Q: What does DFT (PBEsol) give for GaB2N2P (I-4m2) (+2.4% biaxial strain in the (001) plane)?
A: The bulk elastic modulus is 189 GPa.